DFT results

Q: What does RPBE ΔSCF on r²SCAN+rVV10 geometries give for a C atom (bonded to 3 H and C; one of 2 alike) of intact adsorbed tricarbonyl(2,3-dimethylbutadiene)ruthenium on uncovered (110) face of molybdenum (coverage 0.89 per nm²) (remark: its lab check passed, but had no case like this; at best metastable, as a reacted form is lower; a charge-transfer final state, so the main line may lie higher)?
A: The core-level C 1s binding energy (from the Fermi level, calibrated to one measured line) is 285.12 eV.

Task: estimate the HSE06 ΔSCF on r²SCAN+rVV10 geometries result for a C atom (bonded to H and 2 N; C-N 1.33 Å) of intact adsorbed 1,2,4-triazole on dried non-crystalline SiO$_2$ with strained, surface-exposed Si and free OH at an areal density of 1.4 nm⁻² (coverage 0.69 per nm²) (remark: its lab check passed, but had no case like this; one small patch, and a learned potential made the glass; the surface is metastable, as it has a lower form; less sure, as electrons probably drifted into a level that the hole pulls down).
Answer: core-level C 1s binding energy (from the vacuum level of the adsorbate-free surface, calibrated to one measured line) 294.50 eV

Q: What does r²SCAN ΔSCF on r²SCAN+rVV10 geometries give for a C atom (bonded to 3 H and N; C-N 1.48 Å; one of 5 alike) of intact adsorbed HfCp(NMe2)3 on bare Si(100), with buckled dimers (p(2×2)) (coverage 0.85 per nm²) (remark: its lab check passed, but had no case like this; partly dissociated, with a bond stretched by over 18%)?
A: The core-level C 1s binding energy (from the vacuum level of the adsorbate-free surface, calibrated to one measured line) is 291.15 eV.

Q: What does r²SCAN ΔSCF on r²SCAN+rVV10 geometries give for a C atom (bonded to 3 H and C; one of 2 alike) of intact adsorbed acetylacetone (enol) on fluorinated (-111) face of monoclinic-phase HfO$_2$ carrying 18.3 fluorine atoms per square nanometer (coverage 0.76 per nm²) (remark: its lab check passed, but had no case like this; the surface is metastable, as it has a lower form; a bond of the surface opens)?
A: The core-level C 1s binding energy (from the vacuum level of the adsorbate-free surface, calibrated to one measured line) is 292.33 eV.

Q: What does RPBE ΔSCF on r²SCAN+rVV10 geometries give for a C atom (in C6H5S; bonded to 2 C and S, and to Ru of the surface) of reacted PhSH (split into C6H5S (on O and Ru) and H (on Ru)) on Ru(0001), with a quarter layer of O in hcp hollows (2×2) (coverage 0.99 per nm²) (remark: its lab check passed, but had no case like this; other products may be lower)?
A: The core-level C 1s binding energy (from the Fermi level, calibrated to one measured line) is 284.24 eV.

Task: estimate the r²SCAN ΔSCF on r²SCAN+rVV10 geometries result for a C atom (in CH3N; bonded to 3 H and N) of the adsorbed product of the step NMe2* → NMe* + CH3* (earlier: NMe2 is adsorbed alone) on uncovered (111) face of iridium (coverage 0.98 per nm²) (remark: its lab check passed, but had no case like this; the product may have lower forms).
Answer: core-level C 1s binding energy (from the Fermi level, calibrated to one measured line) 284.98 eV